DFT results

Formula; Space group; System; Theory; Remark; Result
LiZrNO; #59; -; GGA-PBEsol; -; E_form -2.22 eV/atom
MgPb2ZnSe4; #111; with the lattice vectors of MgCd2ZnSe4; GGA-PBEsol; -; minimum optical phonon frequency ω_min at the Γ point (imaginary modes negative) -48.68 cm^-1
HfZr2C3; #156; (0001) plane strained biaxially by -0.8%; r²SCAN; -; "strain energy Es 1.613 meV atom⁻¹; average in-plane stress (σxx + σyy)/2 (tensile > 0) -2.007 GPa"
Ca2Au3Ga; Pmm2; -; PET-OMAD-S (machine-learned potential); without LO-TO splitting; highest phonon wavenumber at q = 0 (without LO–TO splitting) 210 cm^-1